Simulation summary

Task: estimate the HSE06@PBE result for a free-standing 2D crystal of MoWTe4 (biaxially strained in plane by +0.75%).
Answer: E_vac − E_VBM 4.92 eV

Task: estimate the DFT (PBE) result for a free-standing 2D crystal of CdMgCl4.
Answer: E_vac − E_VBM 7.97 eV

Task: estimate the HSE06@PBE result for a free-standing 2D crystal of SnTe (uniaxial strain ε_yy = +1.5%, y in-plane and ⊥ shortest lattice vector) (remark: doubtful: the k-points may have missed a band edge, or a crossing of bands).
Answer: E_vac − E_VBM 4.01 eV

Task: estimate the HSE06 hybrid DFT result for a sheet of GeSc2Te4 (+2.4% uniaxial strain along a shortest lattice vector).
Answer: E_vac − E_VBM 5.58 eV